At the PBEsol ΔSCF on r2SCAN+rVV10 geometries level, a C atom (bonded to 3 H and Si; C-Si 1.87 Å; one of 5 alike) of intact adsorbed SiMe3(NHSiMe3) on dried a-SiO2 slab with a free OH coverage of 1.4 nm⁻² and strained Si exposed at the surface (coverage = 0.69/nm2) (remark: not checked against measurements; one small patch, and a learned potential made the glass; the surface is metastable, as it has a lower form) shows a core-level C 1s binding-energy shift (relative to C bonded to 3 H and Si in gaseous SiMe3(NHSiMe3)) of 1.03 eV.
According to TASK on r2SCAN geometries, SnO2 (P42/mnm) with Mo on 4.17% of the Sn sites (1.1×10²¹ cm⁻³) (periodic array of neutral dopants, at the undoped r2SCAN lattice, no spin-orbit coupling) (remark: not checked against measurements) has a VBM energy of the doped crystal relative to the pristine VBM, after alignment at the host cores of 0.004 eV, an unfolded weight at the valence band edge Ev of 100 %, a Mo contribution to the valence band maximum of 0.0 %, a valence band edge spin splitting (minority minus majority) of -0.003 eV, a ΔE_CBM (doped minus undoped, host cores aligned) of 0.144 eV and an unfolded spectral weight of the conduction band minimum of 96 %.
At the B2GP-PLYP-D3(BJ)//ωB97X-D3(BJ) level, the gas-phase dissociative ionization e⁻ + Mo(NtBu)2(OH) → Mo(NtBu)2 + OH⁺ + 2 e⁻ (remark: not checked against measurements; a ground state's spin is unsure) shows a reaction threshold energy from thermochemistry at 0 K of 17.80 eV.
According to ωB97M-V//ωB97X-D3(BJ), the reaction C2HF5(g) + e⁻ → C2F5⁺(g) + H⁻(g) + e⁻ (parent molecule: pentafluoroethane) (remark: not checked against measurements) has a reaction threshold energy from thermochemistry at 0 K of 12.75 eV.